Within MVS, a sheet of MgSn3O4 (space group #12) (N = 2 layers) is found to have an EA of 3.27 eV. The (110) face of KNa2P (space group #225) (thickness t = 5.1 Å) was studied in DFT-LDA, where its EA equals 1.52 eV. The (001) surface of In2HfO5 (space group Cmcm) (5.4 Å film) was studied in MVS, where its EA equals 3.03 eV. Within SCAN+rVV10, a sheet of LiZnCl3 is found to have an EA of 2.83 eV. The (001) face of YAgSe2 (space group #19) (thickness t = 6.8 Å) was studied in r2SCAN meta-GGA, where its EA equals 3.91 eV. Within DFT-LDA, the (010) face of Cd3S2Te (space group #43) (thickness t = 19.2 Å) is found to have an EA of 4.79 eV. A sheet of Sn2ZnO3 (space group #59) (N = 2 layers) was studied in HSE06+D3, where its EA equals 2.63 eV. The (100) face of Ni2Ge3O8 (space group #12) (thickness t = 4.7 Å) was studied in r2SCAN meta-GGA, where its EA equals 3.83 eV. The (10-10) face of FrRb2Br3 (space group #164) (thickness t = 17.1 Å) was studied in SG4, where its EA equals 1.66 eV. The (11-20) surface of Rb2KAt3 (space group P-3m1) (5.2 Å film) was studied in BEEF-vdW, where its EA equals 2.63 eV. Within HSE06 hybrid DFT, the (11-20) face of KICl2 (space group #194) (thickness t = 12.5 Å) is found to have an EA of 3.32 eV. The (11-20) face of Ga4AlN2P3 (space group #160) (thickness t = 5.4 Å) was studied in HSE12s (remark: doubtful: this k-mesh is coarse for a metal), where its EA equals 4.26 eV. Within DFT-LDA, the (010) surface of Ba3MgGe2 (space group Ibam) (23.0 Å film) is found to have an EA of 2.21 eV. Within HSE12s, a sheet of InGa2TeSe2 (space group #8) (1-layer-thick film) (remark: doubtful) is found to have an EA of 3.68 eV. A sheet of RhSbS3 (space group #11) (N = 3 layers) was studied in r2SCAN+D3(BJ), where its EA equals 4.84 eV. Within HSE06 hybrid DFT, the (101) face of Rb2TeBr6 (space group #87) (thickness t = 6.2 Å) is found to have an EA of 3.51 eV. Within HISS+SOC, the (100) face of BaMgS2 (space group #62) (thickness t = 14.3 Å) is found to have an EA of 3.57 eV. Within DFT-LDA, a (101) film of CdO (≈10-Å-thick layer) is found to have an EA of 5.31 eV. The (110) surface of InGa2As3 (space group C2221) (16.5 Å film) was studied in DFT (PBEsol), where its EA equals 3.90 eV. The (001) face of Rb2K2OBr2 (space group #139) (thickness t = 8.6 Å) was studied in HSE06 hybrid DFT, where its EA equals 1.07 eV. Within vdW-DF-cx, the (010) face of Pb4SnS3Se2 (space group #8) (thickness t = 4.2 Å) is found to have an EA of 3.15 eV. The (11-20) face of ordered In0.2Al0.8P0.6Sb0.4 (space group #160) (thickness t = 8.2 Å) was studied in WC, where its EA equals 4.04 eV. Within EV93, a sheet of AsSeCl (space group #12) (N = 3 layers) is found to have an EA of 4.26 eV. Within DFT (PBEsol), the (010) surface of Cu2O3 (space group Fdd2) (5.9 Å film) is found to have an EA of 6.71 eV.